Relaxed structures from a DFT study of F on C's site at the C core of the Frank partial of vacancy type in SiC (P63mc)

They can include metastable forms and reference structures, such as a clean host or a free molecule. Learned potentials proposed many of the starting structures, and made any amorphous part.

The defect in the dipole's cell (C359FSi360, net moment 1 μB), relaxed in r2SCAN:
720
Lattice="15.9459 -19.0004 0.0069 16.0182 19.0004 0.1043 0 0 12.3107" pbc="T T T"
C 15.937 -9.076 0.033
Si 19.473 -8.433 0.049
C 10.739 -3.765 0.028
C 9.02 2.967 0.05
C 21.252 -8.993 0.051
C 14.199 -6.492 0.05
C 19.482 -6.545 0.07
Si 15.984 -5.932 0.067
Si 21.237 -5.864 0.073
C 16.034 -4.061 0.1
C 21.254 -3.998 0.092
Si 17.797 -3.438 0.106
Si 12.569 -3.348 0.084
C 17.877 -1.565 0.143
C 12.756 -1.523 0.13
Si 16.136 -0.938 0.15
Si 21.358 -0.913 0.147
Si 9.427 1.222 0.058
C 14.286 3.407 0.147
C 19.488 3.423 0.149
Si 10.763 3.795 0.117
Si 21.245 3.992 0.143
Si 16.027 4.055 0.142
C 10.699 5.633 0.095
Si 7.114 5.756 0.057
C 16.007 5.93 0.115
C 21.273 5.853 0.106
Si 12.465 6.387 0.105
Si 17.768 6.573 0.112
C 7.126 7.661 0.06
C 12.471 8.261 0.088
C 17.768 8.466 0.092
Si 10.66 8.685 0.079
Si 15.992 9.081 0.09
Si 11.06 -0.873 0.153
C 11.153 0.924 0.181
C 16.119 0.928 0.182
Si 14.381 1.546 0.19
Si 19.535 1.552 0.214
C 21.272 0.917 0.297
C 25.257 0.461 1.347
C 4.531 -0.344 1.395
Si 0.791 0.325 1.442
Si 6.413 0.29 1.36
C 16.782 -16.752 1.482
C 18.617 -14.199 1.528
C 13.231 -14.039 1.507
Si 15.03 -13.49 1.52
C 15.042 -11.572 1.547
C 9.729 -11.1 1.524
Si 13.286 -10.826 1.541
C 7.945 -8.386 1.511
Si 11.517 -8.157 1.544
C 6.176 -5.654 1.493
Si 7.978 -5.199 1.492
C 8.033 -3.254 1.461
C 2.642 -2.892 1.464
Si 4.48 -2.288 1.45
Si 24.228 -1.103 1.538
C 30.893 -0.305 1.548
Si 27.184 0.531 1.484
F 8.867 0.697 1.49
C 6.347 2.314 1.487
Si 2.664 2.879 1.484
Si 20.406 -13.515 1.552
C 20.401 -11.585 1.575
Si 18.607 -10.995 1.565
C 18.599 -9.096 1.582
C 13.268 -8.936 1.558
C 23.925 -8.745 1.599
Si 16.831 -8.458 1.579
Si 22.119 -8.304 1.595
C 16.846 -6.569 1.603
C 22.119 -6.436 1.609
C 11.523 -6.279 1.562
Si 18.611 -5.937 1.612
Si 13.341 -5.838 1.592
Si 23.867 -5.71 1.599
C 18.648 -4.064 1.639
C 13.399 -3.987 1.634
C 23.845 -3.889 1.597
Si 15.183 -3.42 1.644
Si 20.398 -3.403 1.639
Si 9.898 -3.126 1.589
Si 25.498 -2.975 1.592
C 29.111 -2.932 1.571
C 27.363 2.52 1.568
Si 29.185 3.026 1.583
Si 8.035 3.304 1.618
Si 23.874 3.801 1.578
C 8.032 5.216 1.604
C 23.93 5.647 1.591
C 13.364 5.836 1.65
Si 25.752 6.003 1.606
Si 9.775 6.099 1.633
Si 20.412 6.511 1.643
C 9.797 7.983 1.619
Si 7.982 8.377 1.601
C 15.121 8.421 1.63
C 20.417 8.395 1.625
Si 23.993 8.724 1.615
Si 13.328 8.942 1.627
Si 18.655 9.082 1.627
C 13.32 10.842 1.607
C 18.645 10.982 1.612
Si 11.511 11.3 1.6
Si 22.208 11.427 1.612
Si 16.861 11.637 1.607
C 11.497 13.215 1.589
C 16.847 13.561 1.59
Si 13.219 14.089 1.583
Si 18.647 14.183 1.588
Si 14.974 16.756 1.563
C 15.277 -1.555 1.688
C 20.491 -1.543 1.679
C 10.318 -1.413 1.699
Si 13.544 -0.928 1.708
Si 18.731 -0.937 1.687
C 13.533 0.918 1.742
C 18.691 0.928 1.743
Si 16.952 1.561 1.72
C 11.653 3.313 1.684
C 16.891 3.438 1.684
C 22.089 3.361 1.686
Si 13.394 3.982 1.681
Si 18.637 4.056 1.683
C 18.638 5.933 1.654
Si 15.12 6.534 1.651
Si 11.777 1.492 1.777
Si 22.164 1.516 1.875
Si 24.476 1.276 2.833
C 7.212 -0.373 2.926
C 14.038 -16.692 3.013
Si 15.871 -16.098 3.025
C 8.832 -5.952 3.038
Si 5.326 -4.923 3.027
C 5.371 -2.972 3.001
Si 7.218 -2.417 2.99
C 1.714 -0.323 2.974
C 28.058 -0.27 3.046
Si 3.56 0.307 2.953
C 3.583 2.24 3.018
Si 5.399 2.916 3.046
C 15.912 -14.173 3.055
Si 17.712 -13.556 3.07
Si 12.38 -13.3 3.05
C 17.717 -11.637 3.097
C 12.383 -11.387 3.076
Si 15.942 -10.971 3.091
Si 21.265 -10.885 3.121
Si 10.636 -10.572 3.066
C 15.937 -9.076 3.111
C 21.254 -8.996 3.129
C 10.6 -8.682 3.078
Si 14.179 -8.37 3.104
Si 19.474 -8.435 3.127
Si 24.799 -8.04 3.138
Si 8.845 -7.851 3.05
C 14.198 -6.493 3.129
C 19.483 -6.546 3.148
C 24.801 -6.169 3.137
Si 15.983 -5.931 3.145
Si 10.669 -5.606 3.115
Si 26.523 -5.267 3.134
Si 22.992 -3.315 3.135
C 26.494 -3.337 3.128
Si 28.159 -2.333 3.104
C 23.155 -1.419 3.109
Si 29.959 0.355 3.082
C 24.695 3.094 3.096
Si 26.541 3.324 3.116
C 5.381 4.876 3.086
C 26.599 5.246 3.141
Si 7.119 5.742 3.138
Si 23.072 6.331 3.142
C 7.128 7.652 3.136
C 10.663 10.562 3.14
C 21.307 10.853 3.15
C 15.975 10.982 3.147
Si 14.175 11.553 3.142
Si 19.543 11.595 3.147
C 14.149 13.495 3.125
C 19.538 13.519 3.131
Si 15.931 14.19 3.124
C 15.904 16.118 3.106
Si 17.729 16.752 3.1
Si 21.237 -5.865 3.15
C 16.032 -4.061 3.177
C 21.255 -3.999 3.169
C 10.722 -3.763 3.177
Si 17.795 -3.437 3.183
Si 12.549 -3.347 3.183
C 17.871 -1.564 3.22
Si 16.129 -0.937 3.228
Si 21.358 -0.912 3.224
C 8.905 2.792 3.192
C 14.282 3.403 3.22
C 19.489 3.423 3.225
Si 10.681 3.708 3.211
Si 21.245 3.992 3.22
Si 16.022 4.054 3.217
C 10.669 5.584 3.178
C 16.004 5.927 3.192
C 21.273 5.853 3.183
Si 12.444 6.363 3.184
Si 17.766 6.572 3.189
C 12.464 8.246 3.166
C 23.076 8.206 3.151
C 17.766 8.465 3.168
Si 10.658 8.68 3.157
Si 21.322 8.961 3.159
Si 15.989 9.078 3.166
C 12.685 -1.518 3.261
Si 10.953 -0.89 3.304
C 10.836 0.882 3.293
C 16.109 0.929 3.255
Si 14.365 1.542 3.261
Si 19.536 1.552 3.29
C 21.273 0.917 3.374
Si 8.889 0.839 3.47
Si 6.234 0.235 4.422
C 25.258 0.461 4.425
C 7.998 -3.317 4.53
C 2.621 -2.904 4.54
Si 4.446 -2.305 4.53
C 4.425 -0.359 4.497
Si 0.782 0.324 4.522
C 16.778 -16.753 4.561
C 18.615 -14.199 4.607
C 13.231 -14.039 4.585
Si 15.03 -13.49 4.598
Si 20.403 -13.514 4.632
C 15.042 -11.573 4.625
C 9.729 -11.101 4.602
Si 18.607 -10.996 4.642
Si 13.286 -10.827 4.619
C 13.269 -8.938 4.636
C 7.944 -8.387 4.588
Si 11.517 -8.161 4.626
C 11.528 -6.286 4.65
C 6.165 -5.671 4.57
Si 7.969 -5.223 4.561
C 29.11 -2.934 4.648
Si 24.229 -1.103 4.615
C 30.888 -0.307 4.626
Si 27.185 0.531 4.561
C 6.303 2.286 4.599
C 27.363 2.52 4.646
Si 2.658 2.878 4.565
Si 14.971 16.754 4.641
C 20.4 -11.585 4.653
C 18.599 -9.096 4.66
C 23.926 -8.748 4.676
Si 16.831 -8.458 4.656
Si 22.119 -8.305 4.672
C 16.847 -6.569 4.68
C 22.12 -6.437 4.686
Si 18.612 -5.937 4.689
Si 13.343 -5.84 4.672
Si 23.867 -5.71 4.676
C 18.649 -4.064 4.715
C 13.403 -3.991 4.715
C 23.846 -3.889 4.674
Si 15.184 -3.421 4.722
Si 20.398 -3.403 4.715
Si 9.82 -3.038 4.705
Si 25.499 -2.975 4.669
Si 29.185 3.025 4.661
Si 8.008 3.29 4.707
C 11.648 3.296 4.746
Si 23.875 3.801 4.655
Si 13.386 3.975 4.748
C 8.022 5.21 4.692
C 23.93 5.647 4.669
C 13.359 5.83 4.726
C 18.638 5.933 4.73
Si 25.752 6.002 4.684
Si 9.768 6.089 4.711
Si 15.116 6.531 4.726
Si 20.412 6.511 4.719
C 9.796 7.976 4.697
Si 7.981 8.373 4.677
C 15.12 8.419 4.707
C 20.417 8.394 4.701
Si 23.993 8.723 4.693
Si 13.326 8.938 4.702
Si 18.654 9.08 4.703
C 13.319 10.839 4.683
C 18.643 10.979 4.687
Si 11.511 11.298 4.677
Si 22.202 11.419 4.689
Si 16.858 11.634 4.683
C 11.497 13.214 4.666
C 16.841 13.555 4.666
Si 13.218 14.088 4.66
Si 18.638 14.174 4.665
C 15.272 -1.554 4.764
C 20.491 -1.542 4.755
Si 13.54 -0.922 4.787
Si 18.731 -0.936 4.762
C 13.5 0.921 4.786
C 18.69 0.929 4.816
Si 11.724 1.473 4.813
Si 16.95 1.562 4.789
C 16.89 3.438 4.757
C 22.09 3.361 4.763
Si 18.637 4.057 4.758
C 9.929 -1.209 4.886
Si 22.166 1.516 4.951
C 8.732 -0.118 5.202
C 7.249 -0.569 5.766
Si 24.477 1.275 5.91
Si 7.166 -2.516 6.024
Si 3.529 0.305 6.045
C 14.037 -16.693 6.092
Si 15.869 -16.099 6.105
C 15.911 -14.174 6.134
Si 17.71 -13.555 6.148
Si 12.38 -13.3 6.128
Si 10.635 -10.574 6.145
Si 8.847 -7.852 6.128
C 8.834 -5.953 6.113
Si 5.309 -4.95 6.103
C 5.335 -3.012 6.075
C 1.696 -0.325 6.062
C 28.057 -0.27 6.124
C 3.567 2.239 6.104
Si 5.382 2.918 6.13
C 17.716 -11.636 6.175
C 12.382 -11.388 6.153
Si 15.942 -10.971 6.169
Si 21.263 -10.882 6.199
C 15.937 -9.076 6.188
C 21.253 -8.994 6.207
C 10.599 -8.685 6.157
Si 14.181 -8.371 6.182
Si 19.474 -8.434 6.204
Si 24.799 -8.039 6.215
C 14.201 -6.494 6.207
C 19.483 -6.546 6.224
C 24.801 -6.168 6.215
Si 15.986 -5.932 6.221
Si 21.238 -5.864 6.227
Si 10.666 -5.584 6.183
Si 26.522 -5.267 6.211
C 21.256 -3.998 6.245
C 10.716 -3.723 6.235
Si 22.993 -3.315 6.211
C 26.494 -3.337 6.206
Si 28.158 -2.333 6.182
C 23.157 -1.419 6.185
Si 29.957 0.355 6.162
C 24.694 3.093 6.173
Si 26.541 3.324 6.194
C 5.373 4.879 6.167
C 26.599 5.245 6.219
Si 7.111 5.748 6.215
Si 23.072 6.33 6.22
C 7.125 7.656 6.214
C 23.075 8.205 6.229
C 12.467 8.25 6.244
C 17.767 8.465 6.245
Si 10.659 8.68 6.233
Si 21.321 8.958 6.238
Si 15.99 9.078 6.242
C 10.664 10.563 6.217
C 21.304 10.848 6.229
C 15.974 10.981 6.225
Si 14.174 11.552 6.218
Si 19.537 11.587 6.225
C 14.147 13.493 6.202
C 19.525 13.505 6.208
Si 15.928 14.187 6.201
C 15.899 16.115 6.184
Si 17.721 16.749 6.181
C 16.036 -4.061 6.253
Si 17.798 -3.437 6.259
Si 12.553 -3.343 6.257
C 17.873 -1.563 6.295
C 12.686 -1.516 6.33
Si 16.132 -0.936 6.299
Si 21.361 -0.912 6.299
C 16.104 0.93 6.318
Si 14.358 1.547 6.317
C 8.974 2.855 6.268
C 14.282 3.406 6.289
C 19.49 3.423 6.301
Si 10.72 3.736 6.284
Si 21.246 3.992 6.297
Si 16.023 4.054 6.289
C 10.684 5.597 6.255
C 16.005 5.928 6.268
C 21.273 5.853 6.26
Si 12.452 6.371 6.261
Si 17.767 6.572 6.265
Si 10.971 -0.878 6.377
C 11.028 0.911 6.423
C 21.275 0.917 6.449
Si 19.538 1.553 6.363
Si 9.213 1.014 6.562
Si 6.35 0.224 7.421
C 4.484 -0.356 7.537
C 25.257 0.462 7.503
C 16.775 -16.753 7.642
C 6.165 -5.675 7.646
Si 7.971 -5.227 7.636
C 7.999 -3.322 7.594
C 2.624 -2.902 7.618
Si 4.452 -2.307 7.601
Si 0.779 0.324 7.606
Si 27.184 0.531 7.64
Si 2.654 2.881 7.646
C 18.612 -14.197 7.686
C 13.231 -14.04 7.663
Si 15.029 -13.49 7.676
Si 20.399 -13.511 7.709
C 15.041 -11.572 7.703
C 20.398 -11.582 7.731
C 9.728 -11.103 7.679
Si 18.606 -10.994 7.72
Si 13.285 -10.827 7.696
C 18.599 -9.095 7.737
C 13.267 -8.936 7.713
Si 16.831 -8.458 7.733
C 7.945 -8.387 7.666
Si 22.118 -8.302 7.75
Si 11.515 -8.155 7.7
C 11.525 -6.274 7.719
Si 13.345 -5.838 7.747
Si 25.499 -2.975 7.748
C 29.109 -2.934 7.727
Si 24.228 -1.103 7.693
C 30.886 -0.307 7.708
C 6.34 2.291 7.652
C 27.362 2.52 7.724
Si 29.184 3.025 7.74
Si 23.873 3.8 7.733
C 23.929 5.646 7.747
C 11.497 13.215 7.744
C 16.841 13.556 7.744
Si 13.218 14.088 7.738
Si 18.638 14.174 7.743
Si 14.97 16.754 7.721
C 23.925 -8.743 7.753
C 16.849 -6.569 7.756
C 22.119 -6.435 7.764
Si 18.613 -5.936 7.766
Si 23.867 -5.709 7.754
C 18.651 -4.064 7.79
C 13.406 -3.989 7.787
C 23.845 -3.889 7.752
Si 15.189 -3.421 7.797
Si 20.4 -3.403 7.792
Si 9.821 -3.019 7.77
C 15.283 -1.556 7.837
C 20.495 -1.543 7.831
Si 18.737 -0.936 7.835
Si 8.028 3.314 7.773
C 11.68 3.322 7.83
C 16.893 3.439 7.83
C 22.088 3.361 7.841
Si 13.41 3.991 7.826
Si 18.638 4.057 7.834
C 8.024 5.225 7.765
C 13.371 5.842 7.804
C 18.639 5.933 7.807
Si 25.751 6.001 7.762
Si 9.774 6.099 7.785
Si 15.125 6.537 7.803
Si 20.413 6.511 7.797
C 9.796 7.983 7.773
Si 7.98 8.38 7.752
C 15.123 8.424 7.786
C 20.417 8.393 7.78
Si 23.993 8.723 7.77
Si 13.329 8.942 7.779
Si 18.655 9.079 7.781
C 13.32 10.842 7.761
C 18.642 10.977 7.767
Si 11.511 11.3 7.754
Si 22.202 11.416 7.767
Si 16.858 11.634 7.761
C 9.95 -1.186 7.948
Si 13.556 -0.918 7.856
C 13.571 0.925 7.879
C 18.694 0.929 7.887
Si 11.835 1.509 7.917
Si 16.956 1.563 7.857
Si 22.163 1.516 8.03
C 8.763 -0.083 8.206
C 7.284 -0.558 8.807
Si 24.475 1.275 8.988
C 5.349 -3.001 9.149
Si 7.184 -2.51 9.088
C 1.721 -0.322 9.133
Si 3.572 0.308 9.107
C 14.037 -16.692 9.171
Si 15.869 -16.098 9.184
C 15.91 -14.173 9.212
Si 17.709 -13.554 9.227
Si 12.379 -13.3 9.206
C 12.382 -11.387 9.231
Si 15.942 -10.971 9.247
Si 10.635 -10.574 9.22
C 10.599 -8.686 9.23
Si 8.848 -7.85 9.206
C 8.837 -5.95 9.191
Si 5.315 -4.945 9.178
C 28.057 -0.27 9.203
Si 29.958 0.355 9.242
C 3.585 2.241 9.175
Si 5.402 2.916 9.195
C 5.378 4.88 9.238
C 17.716 -11.636 9.253
Si 21.26 -10.876 9.275
C 15.938 -9.076 9.266
C 21.251 -8.99 9.284
Si 14.181 -8.372 9.258
Si 19.472 -8.431 9.282
Si 24.799 -8.037 9.293
C 14.203 -6.495 9.281
C 19.482 -6.544 9.303
C 24.801 -6.167 9.293
Si 15.987 -5.933 9.297
Si 21.237 -5.863 9.306
Si 10.668 -5.578 9.255
Si 26.522 -5.267 9.29
C 16.041 -4.063 9.327
C 21.255 -3.997 9.324
C 10.72 -3.713 9.299
Si 17.802 -3.439 9.335
Si 12.56 -3.341 9.327
Si 22.992 -3.315 9.29
C 26.494 -3.337 9.284
Si 28.159 -2.333 9.261
C 23.155 -1.418 9.264
C 8.994 2.877 9.329
C 24.694 3.093 9.251
Si 26.54 3.324 9.272
C 26.598 5.245 9.297
C 10.689 5.612 9.332
Si 7.107 5.767 9.283
C 16.012 5.933 9.346
C 21.273 5.853 9.339
Si 23.072 6.331 9.298
Si 12.46 6.38 9.338
Si 17.771 6.574 9.343
C 7.123 7.669 9.287
C 23.076 8.205 9.308
C 12.469 8.257 9.322
C 17.769 8.466 9.325
Si 10.66 8.686 9.309
Si 21.321 8.959 9.316
Si 15.993 9.081 9.321
C 10.664 10.566 9.294
C 21.305 10.849 9.308
C 15.975 10.984 9.304
Si 14.176 11.554 9.297
Si 19.539 11.589 9.303
C 14.149 13.496 9.281
C 19.53 13.509 9.286
Si 15.931 14.19 9.28
C 15.905 16.119 9.263
Si 17.73 16.753 9.259
C 17.887 -1.566 9.369
C 12.704 -1.513 9.397
Si 10.996 -0.868 9.439
Si 16.151 -0.937 9.371
Si 21.358 -0.913 9.378
C 16.143 0.929 9.397
Si 14.416 1.554 9.396
Si 19.533 1.552 9.442
C 14.301 3.413 9.368
C 19.487 3.423 9.38
Si 10.742 3.756 9.357
Si 21.244 3.991 9.375
Si 16.036 4.06 9.368
C 11.061 0.925 9.484
C 21.27 0.917 9.528
Si 9.238 1.037 9.578
Si 6.38 0.243 10.51
C 4.512 -0.348 10.614
C 25.256 0.462 10.581
C 16.782 -16.751 10.717
C 13.23 -14.039 10.741
C 7.946 -8.384 10.744
C 6.17 -5.668 10.723
Si 7.975 -5.219 10.715
C 8.009 -3.31 10.67
C 2.637 -2.896 10.696
Si 4.471 -2.298 10.679
Si 0.796 0.326 10.68
Si 27.183 0.531 10.718
C 6.36 2.308 10.725
Si 2.664 2.88 10.719
C 18.616 -14.198 10.762
Si 15.029 -13.489 10.754
Si 20.403 -13.511 10.784
C 15.042 -11.572 10.78
C 20.4 -11.582 10.807
C 9.729 -11.101 10.757
Si 18.607 -10.994 10.798
Si 13.286 -10.827 10.774
C 18.599 -9.095 10.815
C 13.269 -8.938 10.79
C 23.924 -8.742 10.831
Si 16.83 -8.458 10.811
Si 22.117 -8.301 10.828
Si 11.518 -8.161 10.772
C 16.846 -6.568 10.836
C 22.118 -6.434 10.842
C 11.531 -6.287 10.783
Si 18.611 -5.936 10.845
Si 13.347 -5.842 10.82
Si 23.866 -5.709 10.832
C 23.845 -3.888 10.83
Si 9.832 -3.019 10.839
Si 25.498 -2.975 10.826
C 29.112 -2.932 10.805
Si 24.228 -1.103 10.771
C 30.896 -0.305 10.784
C 27.362 2.52 10.802
Si 29.184 3.026 10.817
Si 8.034 3.362 10.821
Si 23.873 3.801 10.811
C 8.02 5.253 10.828
C 23.929 5.647 10.825
Si 25.751 6.002 10.84
C 9.796 7.992 10.85
Si 7.98 8.381 10.831
Si 23.994 8.725 10.848
C 13.321 10.845 10.839
C 18.644 10.981 10.846
Si 11.512 11.301 10.832
Si 22.204 11.421 10.844
Si 16.86 11.637 10.84
C 11.497 13.216 10.822
C 16.845 13.559 10.823
Si 13.219 14.09 10.816
Si 18.644 14.179 10.821
Si 14.975 16.757 10.798
C 18.649 -4.063 10.871
C 13.414 -3.993 10.855
Si 15.196 -3.423 10.87
Si 20.399 -3.403 10.872
C 15.309 -1.56 10.905
C 20.493 -1.543 10.912
Si 13.593 -0.919 10.914
Si 18.734 -0.937 10.918
C 13.62 0.924 10.937
Si 16.955 1.561 10.949
C 11.7 3.336 10.902
C 16.891 3.439 10.916
C 22.088 3.361 10.919
Si 13.426 4 10.904
Si 18.638 4.057 10.916
C 13.378 5.849 10.881
C 18.639 5.933 10.887
Si 9.777 6.114 10.859
Si 15.13 6.541 10.881
Si 20.413 6.511 10.877
C 15.125 8.427 10.863
C 20.417 8.395 10.86
Si 13.331 8.946 10.857
Si 18.655 9.081 10.861
C 9.973 -1.178 11.003
C 18.693 0.928 10.974
Si 11.909 1.526 10.955
Si 22.162 1.515 11.107
C 8.797 -0.064 11.247
C 7.33 -0.521 11.911
Si 24.475 1.276 12.066
C 14.039 -16.692 12.247
C 5.37 -2.984 12.229
Si 7.215 -2.482 12.173
C 1.733 -0.32 12.212
Si 3.593 0.311 12.189
C 3.591 2.243 12.249
Si 15.872 -16.098 12.259
C 15.912 -14.173 12.289
Si 17.712 -13.555 12.303
Si 12.379 -13.299 12.284
C 17.717 -11.636 12.33
C 12.382 -11.386 12.309
Si 15.942 -10.971 12.324
Si 10.635 -10.571 12.299
C 10.6 -8.68 12.308
Si 14.18 -8.37 12.337
Si 8.845 -7.846 12.285
C 8.834 -5.943 12.272
Si 10.675 -5.606 12.316
Si 5.324 -4.931 12.256
Si 28.159 -2.332 12.338
C 23.155 -1.418 12.342
C 28.059 -0.269 12.279
Si 29.961 0.356 12.317
Si 5.404 2.92 12.27
C 24.694 3.093 12.329
Si 26.54 3.324 12.35
C 5.382 4.881 12.314
C 15.91 16.121 12.34
Si 17.738 16.756 12.337
Si 21.263 -10.881 12.354
Si 24.799 -8.038 12.372
C 24.801 -6.167 12.37
Si 26.523 -5.266 12.367
Si 22.992 -3.315 12.368
C 26.494 -3.337 12.362
C 26.598 5.246 12.374
Si 23.072 6.331 12.375
C 23.076 8.206 12.385
Si 21.322 8.962 12.395
C 10.664 10.566 12.373
C 21.308 10.855 12.386
C 15.976 10.984 12.382
Si 14.176 11.555 12.376
Si 19.543 11.595 12.381
C 14.15 13.496 12.359
C 19.538 13.517 12.364
Si 15.933 14.192 12.358
